Within r2SCAN molecular dynamics, one impact of a neutral 5 eV H atom on rearranged form of bare β-Si3N4(0001) (incident along the normal, on a line that passes 1.78 Å from N 0.8 Å below the top and 0.46 Å from Si 1.9 Å below the top, slab at 0 K) (remark: not checked against measurements; one trajectory, not a mean) is found to have a θ_out of reflected H w.r.t. the surface normal of 43 degrees and a lab-frame scattering angle of reflected H w.r.t. its incident direction of 137 degrees.